DFT results

an In vacancy with added 2 H near the interface of amorphous HfO2 on amorphous In2O3, 0.8 Å into the amorphous In2O3 from interface 1
functional: HSE
remark: one site in one model; this method missed its lab check
isotropic 17O hyperfine parameter at the most spin-polarized atom in charge state +4: -50.3 MHz